{"formula": "BaNb₂O₆Sr", "sg": "No. 225", "case": "wavelength: 633, thickness: 10", "xc": "DFT-PBEsol", "minimum ħω_p over polarizations [eV]": 4.82, "width of the transparency window above the lowest plasmon [eV]": 0.41, "R(633 nm) [%]": 70, "plasmonic quality factor −ε_1/ε_2 at 633 nm": 2.72, "CIE L*": 44, "CIELAB red–green component": 66}